At the r2SCAN+rVV10 level, (0001)-oriented wurtzite Al0.67Sc0.33N between shorted (110)-oriented molybdenum electrodes (8 cation planes thick, ordered alloy with zigzag chains of the rarer cation, bcc Mo strained to fit the film, single domain, with Ti in place of the metal of the electrode's first plane at its top interface, polarized toward the top interface, at the interface that the polarization points away from) (remark: not checked against measurements; an interface reacted) shows a Sc(film)–Mo(electrode) contacts per unit interface area of 16.9 per nm², a shortest contact distance between film Sc and electrode Mo atoms of 2.75 Å and an average Sc(film)–Mo(electrode) bond length of 3.32 Å.